Mg2Cd3Se2Te3 in Imm2, no. 44, (100) face, thickness t = 4.5 Å / HSE06 hybrid DFT / electron affinity (EA) 3.34 eV
CdHgZnTe3 in P3m1, (11-20) surface, 9.0 Å film / DFT-LDA / electron affinity (EA) 4.09 eV
Ag2HgGeSe2Te2 in Fmm2, no. 42, (110) face, thickness t = 12.3 Å / DFT-LDA (remark: doubtful: the cells may differ in a second way, such as a distortion that only some of them made, so their differences needn't come from the stated change) / electron affinity (EA) 5.02 eV
MgZn2S2Te in Imm2, no. 44, (100) face, thickness t = 6.0 Å / DFT (PBEsol) / electron affinity (EA) 3.57 eV
Sn3S5Se in P31m, sheet, 1 layer / HISS (remark: doubtful) / electron affinity (EA) 4.90 eV
ErSeO3Cl in Pnma, no. 62, (010) face, thickness t = 10.4 Å / DFT (PBEsol) / electron affinity (EA) 6.39 eV
InBiS2 (indium bismuth sulfide) in C2/m, no. 12, (010) face, thickness t = 3.7 Å / HISS (remark: doubtful: this k-mesh is coarse for a metal) / electron affinity (EA) 4.69 eV
Si2Se in Cmcm, no. 63, freestanding sheet, number of layers: 1 / mTASK / electron affinity (EA) 4.04 eV
Cs2NiCl5 (cesium nickel chloride) in I4mm, no. 107, (100) face, thickness t = 18.0 Å / DFT (PBEsol) / electron affinity (EA) 5.62 eV
LaOH in R-3m, no. 166, (11-20) face, thickness t = 8.0 Å / r2SCAN+D4+SOC / electron affinity (EA) 1.04 eV
SrCuNiF6 (strontium copper nickel fluoride) in C2, no. 5, (100) face, thickness t = 5.4 Å / HISS / electron affinity (EA) 3.52 eV
In4GaAs3Sb2 in R3m, no. 160, (11-20) face, thickness t = 6.6 Å / HSE12+SOC / electron affinity (EA) 4.25 eV
K2NaSbO4 in I-4, no. 82, (100) face, thickness t = 12.2 Å / HISS+SOC / electron affinity (EA) 2.71 eV
Cd2SeTe in Pmn21, no. 31, (100) face, thickness t = 4.5 Å / HSE06@PBE / electron affinity (EA) 3.40 eV
KLi2AcBi2 in P-3m1, (11-20) surface, 9.8 Å film / HSE06 hybrid DFT / electron affinity (EA) 2.58 eV
La2PbI2 (lanthanum lead iodide) in P-3m1, no. 164, freestanding sheet, number of layers: 1 / optB86b-vdW / electron affinity (EA) 4.20 eV
Ga3N2P in P3m1, (11-20) surface, 10.2 Å film / HSE12 / electron affinity (EA) 3.92 eV
YO2 in C2/m, (010) surface, 7.4 Å film / HSE06 hybrid DFT / electron affinity (EA) 1.10 eV
YAgS2 (yttrium silver sulfide), (001) thin film, thickness ≈ 12 Å, indices referred to the ordered cell, Te substituted for the outermost S / HSE06 hybrid DFT / electron affinity (EA) 3.65 eV
Gd2SCl4 in C2/c, (001) surface, 6.8 Å film / HISS / electron affinity (EA) 2.05 eV
YHBrI in P-3m1, no. 164, freestanding sheet, number of layers: 1 / r2SCAN+D3(BJ) (remark: doubtful) / electron affinity (EA) 2.54 eV
KNaCdSnS4 in I-4, (100) surface, 10.5 Å film / DFT (PBEsol) / electron affinity (EA) 4.14 eV
CuNbO3 (copper niobium oxide) in P-1, no. 2, (010) face, thickness t = 13.5 Å / HISS / electron affinity (EA) 3.73 eV
Bi2In2Sb2Te9 in Cm, no. 8, freestanding sheet, 2 ML / PBEsol+D3 / electron affinity (EA) 4.73 eV
Ba-Sr-Mg-Bi compound BaSrMg2Bi4 in I4mm, no. 107, (100) face, thickness t = 9.3 Å / HSE06 hybrid DFT / electron affinity (EA) 3.69 eV
cerium disulfide in P4/nmm, no. 129, (100) face, thickness t = 4.0 Å / r2SCAN+SOC / electron affinity (EA) 5.76 eV
Y2NiAs2 (yttrium nickel arsenide) in P63/mmc, no. 194, (11-20) face, thickness t = 8.1 Å / DFT (PBEsol) / electron affinity (EA) 3.70 eV
InGa4PAs4 in R3m, no. 160, (11-20) face, thickness t = 8.1 Å / r2SCAN meta-GGA / electron affinity (EA) 3.90 eV
Pb4SnS5 in I4/m, (110) surface, 19.7 Å film / HSE06 hybrid DFT / electron affinity (EA) 3.36 eV
AuInTe2 in P21, (100) surface, 20.5 Å film / TASK / electron affinity (EA) 4.38 eV
HgZn4S2Te3 in R3m, no. 160, (11-20) face, thickness t = 6.2 Å / r2SCAN meta-GGA / electron affinity (EA) 3.71 eV
strontium metatantalate, (010) thin film, thickness ≈ 8 Å, indices referred to the ordered cell, V substituted for the outermost Ta / HSE06 hybrid DFT / electron affinity (EA) 3.46 eV